DFT results

| crystal | symmetry | system | method | result |
|---|---|---|---|---|
| TaMg2N3 | C2/c, #15 | (110) surface plane, 14.9 Å slab | r²SCAN | surface energy σ 1.61 J/m^2 |
| La8Ir3PdAu4 | R-3m | neutral Ir vacancy, 32-atom cell | r²SCAN | electronic density of states near the Fermi level (within about 0.4 eV) 0.644 states/eV per atom |
| W | Pm-3n | Zr substituting for W (12-fold site), 1 in 32 | MACE-MPA-0 (machine-learned potential) | ΔE_sub 1.17 eV |
| Ga2Ir2La | I4/mmm, #139 | neutral antisite lanthanum on the gallium sublattice (La_Ga), 25-atom simulation cell | HSE12s | electronic density of states near the Fermi level (within about 0.4 eV) 0.338 states/eV per atom |